{"formula": "monoclinic (P21/c) HfO2 with Gd on 12.5% of the cation sites and Nb on 12.5% of the cation sites", "case": "stress-free, one quasi-random Hf24Gd4Nb4O64 cell", "xc": "DFT (LDA)", "mean static dielectric constant at fixed strain": 19.4, "lowest principal clamped static permittivity ε^S": 15.5, "middle eigenvalue of the static dielectric tensor at fixed strain": 20.2, "maximum principal value of the clamped static dielectric tensor (constant strain)": 22.5}
{"formula": "tetragonal ordered Ge0.25Si0.75", "sg": "P-4m2", "case": "Ag_Ge, an ordered alloy", "xc": "DFT-HSE06", "remark": "this method missed its lab check", "highest stable charge q [e]": 1, "lower end of the stable charge-state range [e]": -1}
{"formula": "beta-gallium sesquioxide", "case": "Si_Ga, charge +1, on the Ga site with 4 O at 1.84 to 1.87 Å, atom: O with 1 Si at 1.66 Å and 1 Ga at 2.07 Å, 1.7 Å from the defect", "xc": "DFT-r2SCAN", "ground-state partial charge on oxygen from Bader analysis [e]": -1.51, "Δq_Bader(O) relative to the pristine bulk [e]": -0.20}
{"formula": "free-standing monolayer GeSe (puckered)", "xc": "dielectric-dependent range-separated hybrid r²SCAN", "calculated Eg [eV]": 2.65}
{"formula": "hexagonal Li2Sb", "sg": "P-62c", "case": "r2SCAN structure", "xc": "DFT-r2SCAN", "ballistic conductance per unit area across the (0001) plane [×10¹⁵ S/m²]": 0.243, "ballistic conductance per unit area across the (10-10) plane [×10¹⁵ S/m²]": 0.0361, "ballistic conductance per unit area across the (11-20) plane [×10¹⁵ S/m²]": 0.0370, "ballistic conductance per unit area across the (10-11) plane [×10¹⁵ S/m²]": 0.181}
{"formula": "Sn segregant at the Σ3 (111)[1-10] STGB in bcc Mo", "case": "substituting on the most open Mo site, one solute atom per 0.69 nm²", "xc": "DFT-r2SCAN", "remark": "this method missed its lab check", "E_seg vs. substitutional solute in bulk Mo (E_seg < 0: segregation favored) [eV]": -1.13}
{"formula": "gaseous GeEt3", "xc": "PBE0-D3(BJ)", "dipole moment [D]": 0.73, "HOMO level [eV]": -5.15, "calculated ΔE_HOMO-LUMO [eV]": 3.23, "E_ZPE [kJ mol⁻¹]": 513.3, "S° at T = 298 K [J/(mol K)]": 441, "harmonic vibrational frequency of the most intense IR band [cm⁻¹]": 3035}
{"formula": "a free-standing (111) film of 3 cation layers cut from non-polar orthorhombic (Pbcn) HfO2", "case": "indexed on a 4.9 × 5.7 × 5.2 Å cell, bare", "xc": "one-shot HSE06 on r²SCAN+rVV10 orbitals and geometries", "remark": "this method missed its lab check; it may have no barrier to the lower form; only metastable; the k-mesh can miss a band edge", "ionization energy (IE) from the bulk VBM to the mean vacuum level of the two faces [eV]": 8.58}